Task: estimate the r2SCAN+U+rVV10 result for Co₄Mn₉O₂₆ in No. 158.
Answer: interlayer sliding barrier 0.21 meV/Å^2 and sliding barrier ΔE_slide (larger value if there are two inequivalent gaps) 0.21 meV/Å^2

Task: estimate the DFT-HSE06 result for HfLiNO₃RbSc in No. 51.
Answer: theoretical E_gap 3.79 eV

Q: What does DFT-r2SCAN give for Ba₃MgO₈Si₂ in No. 164?
A: The ρ_calc is 5.18 g/cc, the E_hull (compound itself excluded from the hull) is 5 meV per atom and the cohesive energy of the solid is 6.07 eV/atom.

Q: What does DFT-r2SCAN give for Hf₃Os₂Pd₂ in No. 139?
A: The rigidity modulus is 95 GPa and the elastic modulus is 249 GPa.

Q: What does r2SCAN+U+rVV10 give for the (001) surface of LiCuO2 in P-4m2?
A: The surface formation energy is 0.31 J m-2.

Task: estimate the r2SCAN+rVV10 result for GaTe in P-3m1.
Answer: total magnetic moment per atom 0.00 μB/atom

Task: estimate the DFT-HSE06 result for BaGeLi₂S₄ in No. 121.
Answer: theoretical E_gap 3.25 eV
In the lab, it shows a band gap of 3.66 eV (tetragonal).

Task: estimate the DFT-r2SCAN result for a CoFe₅Sc₃(0001) slab in No. 164.
Answer: surface formation energy 2.22 J m-2